Simulation summary

amorphous As15Se66.3Te18.7; HSE06 (remark: a learned potential made the glass); computed E$_{gap}$ (excl. tail states): 1.83 eV
Te-S-Ge-As glass (34.6 at.% S, 12 at.% Ge and 11 at.% As, balance Te); HSE06 (remark: a learned potential made the glass); computed E$_{gap}$ (excl. tail states): 1.73 eV
amorphous Ge22S78; HSE06 (remark: a learned potential made the glass); computed E$_{gap}$ (excl. tail states): 3.34 eV
Se-Ge-Ga glass (28 at.% Ge and 9 at.% Ga, balance Se); r²SCAN+D3 (remark: a learned potential made the glass); computed E$_{gap}$ (excl. tail states): 1.63 eV
S-Se-Ge-Sb glass (34 at.% Se, 19 at.% Ge and 7 at.% Sb, balance S); HSE06 (remark: a learned potential made the glass); computed E$_{gap}$ (excl. tail states): 2.50 eV
Se-Ge glass (17 at.% Ge, balance Se); HSE06 (remark: a learned potential made the glass); computed E$_{gap}$ (excl. tail states): 2.31 eV
S-As-Ge glass (21 at.% As and 7 at.% Ge, balance S); HSE06 (remark: a learned potential made the glass); computed E$_{gap}$ (excl. tail states): 3.02 eV
Te-Ge-S glass (32 at.% Ge and 16.3 at.% S, balance Te); HSE06 (remark: a learned potential made the glass); computed E$_{gap}$ (excl. tail states): 1.54 eV
As-S-Ge-Te glass (35.3 at.% S, 18 at.% Ge and 5.7 at.% Te, balance As); HSE06 (remark: a learned potential made the glass); computed E$_{gap}$ (excl. tail states): 2.03 eV
S-Ge-Ga glass (30 at.% Ge and 8 at.% Ga, balance S); HSE06 (remark: a learned potential made the glass); computed E$_{gap}$ (excl. tail states): 2.95 eV
S-As-Ge-Sb-Se glass (27 at.% As, 18 at.% Ge, 10 at.% Sb and 8.6 at.% Se, balance S); HSE06 (remark: a learned potential made the glass); computed E$_{gap}$ (excl. tail states): 2.14 eV
Se-Te-Sb glass (30 at.% Te and 25 at.% Sb, balance Se); r²SCAN+D3 (remark: a learned potential made the glass); computed E$_{gap}$ (excl. tail states): 1.04 eV
Se-As-Te glass (32 at.% As and 25.8 at.% Te, balance Se); r²SCAN+D3 (remark: a learned potential made the glass); computed E$_{gap}$ (excl. tail states): 1.31 eV
amorphous As18Si11Te45.4Se25.6; HSE06 (remark: a learned potential made the glass); computed E$_{gap}$ (excl. tail states): 1.64 eV